DFT results

Within BEEF-vdW, 1T-VSe<sub>2</sub> (remark: doubtful: it relaxed to a cell whose proportions differ from the given one's by over 8%) is found to have a net spin moment of 0.26 μB/atom. Within DFT (PBEsol), hexagonal Hf<sub>2</sub>CP [P6<sub>3</sub>/mmc, no. 194] is found to have a softest optical mode frequency at q = 0 (negative if unstable) of 85.98 cm^-1, a phonon-induced electrical resistivity parallel to the basal plane at room temperature of 20.27 uOhm cm, a phonon-induced electrical resistivity in the c direction at room temperature of 65.14 uOhm cm, an EPC constant λ of 0.472 and a conduction-electron mean free path at room temperature of 5.220 nm. Within PET-OMat-S (machine-learned potential), orthorhombic CaMgC<sub>3</sub> [Pmn2<sub>1</sub>, no. 31] is found to have a G<sub>VRH</sub> of 29.55 GPa, a modulus of elasticity (Hill average) of 77.32 GPa, a maximum zone-centre vibrational frequency of the computational cell of 1772 cm^-1, a ν (Hill average) of 0.308, a longitudinal acoustic velocity (polycrystalline average) of 6.883 km/s and an aggregate shear-wave velocity V<sub>S</sub> of 3.624 km/s. rhombohedral CdAl<sub>4</sub>As<sub>4</sub>S [R3m, no. 160] was studied in PET-OMat-S (machine-learned potential), where its G<sub>VRH</sub> equals 34.55 GPa, its modulus of elasticity (Hill average) equals 87.74 GPa, its stiffness matrix element C11 equals 115.4 GPa, its stiffness matrix element C12 equals 39.54 GPa, its stiffness matrix element C13 equals 33.39 GPa and its stiffness matrix element C33 equals 128.2 GPa. trigonal MgCdSSe [P3m1, no. 156] (under an applied pressure of 1 GPa) was studied in r2SCAN meta-GGA, where its static dielectric constant κ equals 7.7. Within PET-OMAD-S (machine-learned potential), trigonal GaB<sub>3</sub>As<sub>3</sub>P [P3m1, no. 156] (remark: without LO-TO splitting) is found to have a highest-frequency Γ mode without LO–TO splitting of 715 cm^-1. Within r²SCAN+SOC, rhombohedral Ge<sub>3</sub>Si<sub>6</sub>C [R3m, no. 160] is found to have a ΔH<sub>f</sub> of 0.22 eV atom⁻¹. rhombohedral InAl<sub>3</sub>PSb<sub>3</sub> [R3m, no. 160] was studied in HSE06 hybrid DFT, where its calculated E<sub>g</sub>^dir equals 0.971 eV. monoclinic Ba<sub>4</sub>P<sub>2</sub>ClBr [P2/m, no. 10] was studied in r²SCAN+D4, where its calculated E<sub>g</sub>^dir equals 1.434 eV. Within AM05, HgIn2TeSe3 [Cm] is found to have a ΔH<sub>f</sub> of -0.40 eV atom⁻¹. Within AM05, antiperovskite Sc3InN [Pm-3m] is found to have a softest optical mode frequency at q = 0 (negative if unstable) of 158.2 cm^-1. Sc3FeO [Pm-3m] (-1% biaxial strain in the (111) plane) was studied in r2SCAN meta-GGA, where its electronic DOS in a window of about ±0.2 eV centered on the Fermi energy equals 0.922 states/eV per atom, its spin polarisation of the electronic states near the Fermi level equals 40.02 %, its maximum local spin moment equals 2.851 μB, its strain energy equals 2.163 meV per atom and its mean in-plane stress σ<sub>∥</sub> (positive = tensile) equals -2.242 GPa.